We ran HSE06 hybrid DFT on ordered TiS0.4Se0.8Te0.8 (space group P3m1, no. 156) and found that its density of electronic states g(E) within roughly 0.4 eV on either side of the Fermi level is 0.268 states/eV per atom.

When InLa2Te (space group Imma, no. 74) is calculated with r2SCAN meta-GGA, the density of electronic states g(E) within roughly 0.4 eV on either side of the Fermi level is 0.682 states/eV per atom.

When CoPt4Ge3 (space group I4/mmm) is calculated with PBEsol+SOC, the density of electronic states g(E) within roughly 0.4 eV on either side of the Fermi level is 0.686 states/eV per atom, the maximum site-projected spin moment is 1.441 μ_B and the maximum on-site orbital magnetic moment (absolute value) is 0.014 μ_B.

When Pt6Co5Mo (space group Immm, no. 71) (at 6 GPa) is calculated with MS-B86bl, the density of electronic states g(E) within roughly 0.4 eV on either side of the Fermi level is 0.737 states/eV per atom, the degree of spin polarisation around E_F is -38.87 % and the maximum site-projected spin moment is 2.024 μ_B.

When VO (space group R-3m, no. 166) (started as C2/m) is calculated with HSE06 hybrid DFT, the density of electronic states g(E) within roughly 0.4 eV on either side of the Fermi level is 0.493 states/eV per atom and the relative energy E_rel (reference: R-3m structure) is 1.01 meV atom⁻¹.

When ordered CuAsSe0.5S0.5 (space group Pc, no. 7) (on the lattice of Au2As2SeS) is calculated with DFT-LDA, the density of electronic states g(E) within roughly 0.4 eV on either side of the Fermi level is 0.280 states/eV per atom.

We ran vdW-DF2 on PtVMo2Se8 (space group P2/m, no. 10) (at 2 GPa) (remark: doubtful: the average over energy may be far from the value at the Fermi level itself, and can even change the other way) and found that its density of electronic states g(E) within roughly 0.4 eV on either side of the Fermi level is 0.694 states/eV per atom.

We ran DFT-LDA on Pd2NpSi2 (space group I4/mmm, no. 139) (remark: doubtful: the average over energy may be far from the value at the Fermi level itself, and can even change the other way) and found that its density of electronic states g(E) within roughly 0.4 eV on either side of the Fermi level is 1.650 states/eV per atom.

We ran r2SCAN+D3(BJ) on ReMoS4 (space group P21/m, no. 11) (at 8 GPa) and found that its density of electronic states g(E) within roughly 0.4 eV on either side of the Fermi level is 0.267 states/eV per atom.

We ran r2SCAN meta-GGA on GaAlNAs (space group Pmm2, no. 25) and found that its density of electronic states g(E) within roughly 0.4 eV on either side of the Fermi level is 0.110 states/eV per atom.

When Ni2GeS4 (space group Fd-3m, no. 227) is calculated with r2SCAN meta-GGA, the density of electronic states g(E) within roughly 0.4 eV on either side of the Fermi level is 0.699 states/eV per atom, the elastic stiffness constant C11 is 102.4 GPa, the elastic stiffness constant C12 is 94.71 GPa and the elastic stiffness constant C44 is 42.32 GPa.

We ran TM on VPt2S2Se4 (space group P-3m1) (spins alternating (0001) planes) and found that its density of electronic states g(E) within roughly 0.4 eV on either side of the Fermi level is 0.448 states/eV per atom and its maximum site-projected spin moment is 1.481 μ_B.

We ran DFT (PBEsol) on Ag2Cu2Rh3 (space group I4/mmm, no. 139) and found that its density of electronic states g(E) within roughly 0.4 eV on either side of the Fermi level is 0.962 states/eV per atom, its degree of spin polarisation around E_F is -4.90 %, its maximum site-projected spin moment is 0.319 μ_B and its energy relative to the ordered Cmcm structure is -13.60 meV atom⁻¹.

We ran r2SCAN meta-GGA on ZrTeSe (space group P1, no. 1) (P1 order with 54% unlike pairs) and found that its density of electronic states g(E) within roughly 0.4 eV on either side of the Fermi level is 0.310 states/eV per atom.

We ran DFT-LDA on WV2N3 (space group P3, no. 143) and found that its density of electronic states g(E) within roughly 0.4 eV on either side of the Fermi level is 0.608 states/eV per atom.

We ran AM05 on V3S (space group I-42m) and found that its density of electronic states g(E) within roughly 0.4 eV on either side of the Fermi level is 0.842 states/eV per atom.

We ran MN15-L on IrAlO4 (space group I41md) and found that its density of electronic states g(E) within roughly 0.4 eV on either side of the Fermi level is 0.281 states/eV per atom.

When Cu2Cr3TaS8 (space group R-3m) is calculated with r2SCAN+rVV10 (remark: not the ground state), the density of electronic states g(E) within roughly 0.4 eV on either side of the Fermi level is 0.125 states/eV per atom, the degree of spin polarisation around E_F is 20.02 % and the maximum site-projected spin moment is 2.855 μ_B.

We ran AM05 on Pd2Cr (space group Fmmm, no. 69) and found that its density of electronic states g(E) within roughly 0.4 eV on either side of the Fermi level is 0.890 states/eV per atom and its maximum site-projected spin moment is 2.307 μ_B.

When Ni12AlAs3 (space group P4/mmm) is calculated with DFT-LDA, the density of electronic states g(E) within roughly 0.4 eV on either side of the Fermi level is 0.761 states/eV per atom.

When Mn2CuO4 (space group Fd-3m, no. 227) (spins parallel) is calculated with MS2, the density of electronic states g(E) within roughly 0.4 eV on either side of the Fermi level is 0.361 states/eV per atom, the degree of spin polarisation around E_F is -99.00 % and the maximum site-projected spin moment is 2.250 μ_B.

We ran DFT (PBEsol) on ordered In2.5Ga0.5Se4 (space group I-4, no. 82) and found that its density of electronic states g(E) within roughly 0.4 eV on either side of the Fermi level is 0.254 states/eV per atom.

When Pd2La3O7 (space group I4/mmm, no. 139) is calculated with r2SCAN meta-GGA, the density of electronic states g(E) within roughly 0.4 eV on either side of the Fermi level is 0.171 states/eV per atom.

When L12 Pd3Cr is calculated with HSE06 hybrid DFT, the density of electronic states g(E) within roughly 0.4 eV on either side of the Fermi level is 0.682 states/eV per atom, the degree of spin polarisation around E_F is -19.45 % and the maximum site-projected spin moment is 3.780 μ_B.